Computed values

r²SCAN gives Zr2MoHfSi4 [Pm] a mean distance from the Mo site to its 7 nearest neighbours of 2.673 Å.